Computed values

Task: estimate the ωB97X-D3(BJ) result for gaseous Cu(nacnac)(CNMe)⁺ (doublet, cation of: (N,N'-dimethyl-2,4-pentanediiminato)(methyl isocyanide)copper).
Answer: Hirshfeld charge q(Cu) 0.37 e, Hirshfeld charge on the N,N'-dimethyl-2,4-pentanediiminato ligand 0.45 e, HPA charge on the MeNC ligand 0.18 e, Hirshfeld spin density on Cu 0.04, Hirshfeld spin population on the N,N'-dimethyl-2,4-pentanediiminato ligand 0.96 and Hirshfeld spin population on the methyl isocyanide ligand 0.00